First-principles data

[HSE06+D3] Ag1 Be1 Cu1 Si1 Te4 (space group I4̄): calculated smallest direct gap = 1.74 eV, calculated band gap with SOC = 1.27 eV, crystal density = 5.93 g/cc, E_compound − E_competing phases = 9 meV atom⁻¹
[r2SCAN+rVV10] mercuric telluride (HgTe) (space group Pmmn): calculated smallest direct gap = 0.09 eV, calculated band gap with SOC = 0.05 eV; vs observed: HgTe (F-43m): band gap 0.0 eV (300 K); HgTe (zincblende, F-43m): band gap 0.0 eV (298 K, zero-gap, direct)